DFT results

With RPBE on rescaled r2SCAN geometries, we obtain for a free-standing 1.35 nm thick (100) film of HfN (Fm-3m) (6 atomic layers) (remark: not checked against measurements) an E − E$_{bulk}$ per atom at 0 K of 0.135 eV/atom and an excess energy normalized by the nominal surface area at 0 K of 1.25 J m-2.